PbCaHf2O6 [#123], at 3 GPa by RPBE -> calculated band gap 3.43 eV
Ga2AlP3 [P3m1] by GGA-PBE -> electron effective mass 0.39 electron masses